## clean SnO2(110) (rutile), top Sn atom (originally bonded to 5 O) carrying 1 dmae (the surface has 1 H on its O atoms; dmae = 2-dimethylaminoethoxide), 1.29 nm² cell
r2SCAN+rVV10 results
remark: a state may be metastable; sensitive to the slab's thickness
Bader charge of the Sn atom: 2.52 e
total Bader charge of the ligands: -0.48 e
outward displacement of the Sn atom: 0.23 Å
length of the Sn atom's shortest bond to the surface: 2.04 Å
number of the Sn atom's remaining bonds to the surface: 5

## MgZnO2 (Pmc2_1, #26), Sn_Mg defect, an ordered alloy
DFT (r2SCAN) results
Bader charge of the Sn atom (defect charge +2): 2.40 e
Bader charge of the Sn atom (defect charge +1): 2.01 e
Bader charge of the Sn atom (defect charge 0): 1.39 e

## rhombohedral bismuth(III) telluride (R-3m, #166), Sn_Te defect, on the 6c site with 3 Bi + 2 Te neighbours at a mean 3.36 Å
r2SCAN+rVV10 results
remark: this charge state isn't settled
Bader charge of the Sn atom (defect charge +4): 0.63 e
Bader charge of the Sn atom (defect charge +2): 0.49 e